Simulation summary

## InSb2Se (space group #160), 2D sheet, 1 monolayer
DFT-LDA results
density of states within about 0.2 eV of the Fermi level: 0.591 states/eV per atom

## GaLa3MnS7 (space group #173), Se(S) (site 1 of 3), on 1 of 14 sublattice sites
BEEF-vdW results
remark: not the ground state; doubtful: it includes the strain energy of another functional's geometry
substitution energy: 0.54 eV

## kesterite-type copper zinc germanium sulfide, Pd(Cu) (site 1 of 2), on 1 of 8 sublattice sites
SCAN+rVV10 results
remark: doubtful
net spin moment of the cell: 0.407 μB
largest spin moment on one atom: 0.199 μB

## NbNiB (space group P-62m), Fe substituting for Ni, 1 in 9
r2SCAN meta-GGA results
density of states within about 0.4 eV of the Fermi level: 0.526 states/eV per atom
spin polarisation near the Fermi level: 0.89 %
net spin moment of the cell: 1.849 μB
largest spin moment on one atom: 1.855 μB

## SnV2 (space group #139), (101) facet, thickness t = 9.1 Å
MACE-MPA-0 (machine-learned potential) results
surface energy: 1.66 J/m2

## Hf3Sb (space group #1), Bi(Sb), on 1 of 8 sublattice sites
optB88-vdW results
remark: doubtful: it includes the strain energy of another functional's geometry
substitution energy: 1.07 eV

## CoNi3Pt2 (space group #8), (010) facet, thickness t = 5.3 Å
DFT (PBEsol) results
remark: doubtful: the cells may differ in a second way, such as a distortion that only some of them made, so their differences needn't come from the stated change
work function: 5.01 eV

## ordered inverse spinel magnesium orthotitanate, vanadium-for-magnesium substitution (6-fold site), on 1 of 8 sublattice sites
DD-PBE0 results
calculated widest gap near the Fermi level: 2.872 eV
calculated gap between filled and empty levels: 2.735 eV
net spin moment of the cell: 3 μB
largest spin moment on one atom: 2.237 μB

## Ag2Au5Cu (space group #139), (100) facet, thickness t = 6.0 Å
r2SCAN meta-GGA results
density of states within about 0.2 eV of the Fermi level: 0.311 states/eV per atom

## GaZn4Zr5 (space group #123), (110) facet, thickness t = 8.7 Å
HSE06 hybrid DFT results
work function: 3.89 eV

## CdPb4STe4 (space group #166)
PET-OMAD-S (machine-learned potential) results
bulk modulus: 45 GPa

## Cu2F2SSeSr2 (space group #99), Mn(Cu), on 1 of 8 sublattice sites
HISS results
remark: doubtful: the cell isn't fully relaxed
calculated widest gap near the Fermi level: 1.636 eV
calculated gap between filled and empty levels: 1.005 eV
net spin moment of the cell: 4 μB
largest spin moment on one atom: 3.763 μB